Calculated properties

r2SCAN run on amorphous gallium zinc oxide with an atomic Ga:Zn ratio of 1:1, O atom (neighbours Ga at 1.82 Å (which has 4 O), Ga at 1.94 Å (3 O), Ga at 1.96 Å (5 O); 2.8 Å from the defect) at an O vacancy (charge 0; the missing O was bonded to 3 Ga; nearest metals Ga at 1.5 Å, Ga at 1.7 Å, Ga at 2.7 Å, Zn at 3.1 Å and Zn at 3.2 Å) (remark: such values missed their lab check; a learned potential made the glass) finished: ¹⁷O QCC (C_Q) = 5.93 MHz, asymmetry parameter of the nuclear quadrupole interaction = 0.39
LAK on r2SCAN geometries run on amorphous gallium zinc oxide with an atomic Ga:Zn ratio of 1:5, O atom (bonded to 4 Zn; to 3 Zn without the defect; 2.48 Å from the defect) at interstitial H (charge +1; as a hydroxyl; nearest metals Zn at 2.4 Å, Zn at 2.6 Å, Zn at 2.6 Å, Zn at 2.6 Å and Zn at 2.7 Å) (remark: such values missed their lab check; a learned potential made the glass) finished: ¹⁷O QCC (C_Q) = -2.96 MHz
r2SCAN run on low-density a-InGaZnO4 model with ρ = 5.24 g·cm⁻³, O atom (bonded to 1 In, 1 Ga and 1 Zn at 1.82 to 2.02 Å), non-defective cell, melt-quench realization 5 (remark: such values missed their lab check; a learned potential made the glass) finished: ¹⁷O QCC (C_Q) = 5.31 MHz, asymmetry parameter of the nuclear quadrupole interaction = 0.61
r2SCAN run on amorphous indium zinc oxide with an atomic In:Zn ratio of 1:2, O atom (bonded to 2 In and 2 Zn at 1.89 to 2.30 Å), non-defective cell, melt-quench realization 2 (remark: such values missed their lab check; a learned potential made the glass) finished: ¹⁷O QCC (C_Q) = -2.02 MHz, asymmetry parameter of the nuclear quadrupole interaction = 0.14
r2SCAN with semicore states run on amorphous 4:2:3 indium-gallium-zinc oxide, O atom (bonded to 3 In and 1 Zn at 1.92 to 2.24 Å), non-defective cell, melt-quench realization 3 (remark: such values missed their lab check; a learned potential made the glass) finished: ¹⁷O QCC (C_Q) = 2.72 MHz
r2SCAN with semicore states run on amorphous 1:1:4 indium-gallium-zinc oxide, O atom (bonded to 1 In and 2 Ga at 1.83 to 2.18 Å), non-defective cell, melt-quench realization 4 (remark: such values missed their lab check; a learned potential made the glass) finished: ¹⁷O QCC (C_Q) = 4.88 MHz
r2SCAN with semicore states run on amorphous In-Ga-Zn oxide (In:Ga:Zn = 4:1:1), O atom (bonded to 3 In and 1 Zn at 1.92 to 2.30 Å), defect-free, quenched sample 2 (remark: such values missed their lab check; a learned potential made the glass) finished: ¹⁷O QCC (C_Q) = -0.90 MHz
r2SCAN with semicore states run on amorphous Ga2O3, O atom (bonded to 3 Ga at 1.84 to 2.01 Å) (the higher in coupling of 2 such), defect-free, quenched sample 3 (remark: such values missed their lab check; a learned potential made the glass) finished: ¹⁷O QCC (C_Q) = 6.10 MHz
r2SCAN run on amorphous 3:1:1 indium-gallium-zinc oxide, O atom (bonded to 4 In; 3.57 Å from the defect) at interstitial H (charge +1; as a hydroxyl; nearest metals In at 2.6 Å, In at 2.6 Å, In at 2.8 Å, In at 2.9 Å and In at 3.1 Å) (remark: such values missed their lab check; a learned potential made the glass) finished: ¹⁷O QCC (C_Q) = 2.52 MHz, asymmetry parameter of the nuclear quadrupole interaction = 0.39
r2SCAN run on amorphous gallium zinc oxide with an atomic Ga:Zn ratio of 1:2, O atom (bonded to 3 Ga; 3.83 Å from the defect) at interstitial H (charge -1; as a hydroxyl; nearest metals Zn at 2.4 Å, Ga at 2.4 Å, Zn at 2.4 Å, Zn at 2.7 Å and Zn at 2.7 Å) (remark: such values missed their lab check; a learned potential made the glass; metals trap two of the electrons, and in HSE06 such forms are almost never as stable as charge +1) finished: ¹⁷O QCC (C_Q) = 6.10 MHz, asymmetry parameter of the nuclear quadrupole interaction = 0.19
LAK on r2SCAN geometries run on amorphous 3:2:1 indium-gallium-zinc oxide, O atom (bonded to 1 In and 2 Ga; 3.27 Å from the defect) at an O vacancy holding one H (charge -1; as H on metal; the missing O was bonded to 2 In, 1 Ga and 1 Zn; nearest metals Ga at 2.1 Å, In at 2.1 Å, Zn at 2.4 Å, In at 2.5 Å and In at 3.6 Å) (remark: such values missed their lab check; a learned potential made the glass; metals trap two of the electrons, and in HSE06 such forms are almost never as stable as charge +1; includes a lasting rearrangement of the glass) finished: ¹⁷O QCC (C_Q) = 3.82 MHz
LAK on r2SCAN geometries run on amorphous 1:3:2 indium-gallium-zinc oxide, O atom (bonded to 1 In and 2 Ga; 3.36 Å from the defect) at an O vacancy holding one H (charge +1; as H on metal; the missing O was bonded to 2 Ga and 1 Zn; nearest metals Ga at 1.9 Å, Zn at 1.9 Å, Ga at 2.4 Å, Ga at 3.7 Å and Zn at 3.9 Å) (remark: such values missed their lab check; a learned potential made the glass) finished: ¹⁷O QCC (C_Q) = -4.19 MHz
r2SCAN with semicore states run on amorphous indium gallium oxide with an atomic In:Ga ratio of 1:1, O atom (bonded to 3 Ga at 1.80 to 1.99 Å), non-defective cell, melt-quench realization 1 (remark: such values missed their lab check; a learned potential made the glass) finished: ¹⁷O QCC (C_Q) = 5.19 MHz
HSE06 on r2SCAN geometries run on amorphous 5:1:6 indium-gallium-zinc oxide, O atom (bonded to 2 In and 2 Zn at 1.99 to 2.15 Å) (the lower in coupling of 2 such), non-defective cell, melt-quench realization 2 (remark: such values missed their lab check; a learned potential made the glass) finished: ¹⁷O QCC (C_Q) = -2.72 MHz
r2SCAN run on amorphous 1:2:1 indium-gallium-zinc oxide, O atom (neighbours Ga at 1.86 Å (which has 4 O), Ga at 1.92 Å (5 O), In at 2.08 Å (6 O); 2.45 Å from the defect) at interstitial H (charge -1; as H on metal; nearest metals Zn at 1.7 Å, Ga at 1.9 Å, Ga at 2.5 Å, Ga at 2.8 Å and Zn at 3.1 Å) (remark: such values missed their lab check; a learned potential made the glass; usually not the lowest form at this charge; includes a lasting rearrangement of the glass) finished: ¹⁷O QCC (C_Q) = 4.34 MHz, asymmetry parameter of the nuclear quadrupole interaction = 0.72
LAK on r2SCAN geometries run on amorphous In-Ga-Zn oxide (In:Ga:Zn = 2:1:1), O atom (bonded to 2 In and 1 Zn; 3.44 Å from the defect) at an O vacancy holding one H (charge -1; as H on metal; the missing O was bonded to 3 In and 1 Zn; nearest metals Ga at 1.6 Å, In at 1.7 Å, In at 2.4 Å, Zn at 3.0 Å and In at 3.6 Å) (remark: such values missed their lab check; a learned potential made the glass; metals trap two of the electrons, and in HSE06 such forms are almost never as stable as charge +1) finished: ¹⁷O QCC (C_Q) = 3.80 MHz
HSE06 on r2SCAN geometries run on amorphous indium zinc oxide with an atomic In:Zn ratio of 1:1, O atom (neighbours Zn at 1.93 Å (which has 4 O), Zn at 1.97 Å (3 O), In at 2.21 Å (5 O), In at 2.49 Å (5 O); 2.77 Å from the defect) at an O vacancy holding one H (charge -1; as H on metal; the missing O was bonded to 2 In and 1 Zn; nearest metals In at 1.6 Å, In at 1.8 Å, Zn at 2.3 Å, In at 3.2 Å and In at 3.3 Å) (remark: such values missed their lab check; a learned potential made the glass; the structure isn't a minimum in HSE06; it may ionize in a larger cell; metals trap two of the electrons, and in HSE06 such forms are almost never as stable as charge +1) finished: ¹⁷O QCC (C_Q) = 2.87 MHz, asymmetry parameter of the nuclear quadrupole interaction = 0.30
r2SCAN run on amorphous indium gallium oxide with an atomic In:Ga ratio of 3:1, O atom (bonded to 1 In and 2 Ga; 3.82 Å from the defect) at interstitial H (charge +1; as a hydroxyl; nearest metals Ga at 2.5 Å, In at 2.7 Å, Ga at 2.9 Å, Ga at 3.2 Å and In at 3.2 Å) (remark: such values missed their lab check; a learned potential made the glass) finished: ¹⁷O QCC (C_Q) = 6.13 MHz, asymmetry parameter of the nuclear quadrupole interaction = 0.17
HSE06 on r2SCAN geometries run on amorphous In-Zn oxide (In:Zn = 2:1), O atom (bonded to 2 In and 1 Zn; 2.94 Å from the defect) at interstitial H (charge +1; as a hydroxyl; nearest metals In at 2.4 Å, In at 2.7 Å, In at 2.8 Å, In at 2.9 Å and In at 3.3 Å) (remark: such values missed their lab check; a learned potential made the glass) finished: ¹⁷O QCC (C_Q) = 4.95 MHz
r2SCAN run on amorphous In2O3 (a-In2O3), O atom (bonded to 4 In at 2.18 to 2.28 Å), non-defective cell, melt-quench realization 2 (remark: such values missed their lab check; a learned potential made the glass) finished: ¹⁷O QCC (C_Q) = 1.00 MHz, asymmetry parameter of the nuclear quadrupole interaction = 0.76
HSE06 on r2SCAN geometries run on amorphous 1:1:2 indium-gallium-zinc oxide, O atom (bonded to 2 Ga and 1 Zn; to 1 In and 2 Ga without the defect; 2.55 Å from the defect) at interstitial H (charge +1; as a hydroxyl; nearest metals In at 2.5 Å, In at 2.6 Å, Zn at 2.7 Å, In at 2.8 Å and Zn at 2.8 Å) (remark: such values missed their lab check; a learned potential made the glass) finished: ¹⁷O QCC (C_Q) = -4.36 MHz
r2SCAN run on amorphous In-Ga oxide (In:Ga = 1:2), O atom (bonded to 1 In and 2 Ga; 2.85 Å from the defect) at an O vacancy (charge +2; the missing O was bonded to 1 In and 2 Ga; nearest metals In at 1.9 Å, Ga at 2.0 Å, Ga at 2.1 Å, In at 3.3 Å and In at 3.4 Å) (remark: such values missed their lab check; a learned potential made the glass; includes a lasting rearrangement of the glass) finished: ¹⁷O QCC (C_Q) = 5.71 MHz, asymmetry parameter of the nuclear quadrupole interaction = 0.30
r2SCAN run on amorphous 2:2:1 indium-gallium-zinc oxide, O atom (bonded to 2 In and 1 Ga; to 2 In and 2 Ga without the defect; 3.89 Å from the defect) at interstitial H (charge +1; as a hydroxyl; nearest metals Zn at 2.4 Å, In at 2.6 Å, In at 2.7 Å, Zn at 2.8 Å and Ga at 2.9 Å) (remark: such values missed their lab check; a learned potential made the glass) finished: ¹⁷O QCC (C_Q) = 3.62 MHz, asymmetry parameter of the nuclear quadrupole interaction = 0.82
LAK on r2SCAN geometries run on amorphous 1:3:6 indium-gallium-zinc oxide, O atom (bonded to 1 In, 1 Ga and 1 Zn; 2.75 Å from the defect) at interstitial H (charge -1; as H on metal; nearest metals Ga at 1.6 Å, In at 2.4 Å, Zn at 2.9 Å, Ga at 2.9 Å and Ga at 3.0 Å) (remark: such values missed their lab check; a learned potential made the glass; usually not the lowest form at this charge) finished: ¹⁷O QCC (C_Q) = 4.84 MHz
r2SCAN run on amorphous 3:1:2 indium-gallium-zinc oxide, O atom (neighbours Zn at 1.92 Å (which has 4 O), Zn at 2.08 Å (4 O), In at 2.17 Å (6 O), In at 2.24 Å (5 O); 1.94 Å from the defect) at an O vacancy (charge +2; the missing O was bonded to 2 In and 1 Zn; nearest metals Zn at 2.0 Å, In at 2.3 Å, In at 2.6 Å, Ga at 3.2 Å and Zn at 3.3 Å) (remark: such values missed their lab check; a learned potential made the glass) finished: ¹⁷O QCC (C_Q) = 2.49 MHz, asymmetry parameter of the nuclear quadrupole interaction = 0.23